{"compound": "AgSbO3", "space_group": "C2/m", "system": "at 300 K", "method": "r²SCAN", "wavenumber below which modes carry 50% of the heat in a polycrystal with 100 nm grains [cm⁻¹]": 80, "wavenumber below which modes carry 90% of the heat in a polycrystal with 100 nm grains [cm⁻¹]": 340}
{"compound": "CrGeNbO6", "space_group": "P4_2nm", "method": "r²SCAN+U", "upper limit of the phonon spectrum [cm⁻¹]": 838, "centroid of the phonon DOS [cm⁻¹]": 413, "equivalent Debye temperature for the first phonon frequency moment [K]": 791, "largest phonon DOS gap [cm⁻¹]": 8, "energy of zero-point lattice vibrations [meV/atom]": 76.7, "mass-specific isochoric heat capacity at 298 K [J/(g K)]": 0.512}